With r²SCAN, we obtain for the phosphorus–beryllium complex (P(In)–Be(In)) in zinc blende indium phosphide [F-43m, #216] (net charge +1 e) a Bader atomic charge at a single P site (distance to defect centre: 1.2 Å) of -0.63 e, a Bader atomic charge at a single P site (distance to defect centre: 2.1 Å) of 0.05 e, an average Bader charge of 2 P atoms 3.0 Å from the defect center (lower-valued of 2 types at that distance) of -1.06 e, a Bader charge of one P atom 3.0 Å from the defect center (higher value of the 2 types at that distance) of -0.55 e, a Bader atomic charge at a single P site (distance to defect centre: 3.1 Å) of -0.55 e and an In Bader charge averaged over 2 atoms located 3.4 Å from the center of the defect of 0.82 e.

With r²SCAN, we obtain for Cd on Ga's site next to a vacancy of P in zinc-blende GaP [F-43m] (charge +2, atom: P with 3 Ga at 2.32 to 2.36 Å and 1 Cd at 2.45 Å, 2.4 Å from the defect) a ground-state q_Bader(P) of -0.79 e and a Δq_Bader(P) relative to the pristine bulk of 0.01 e.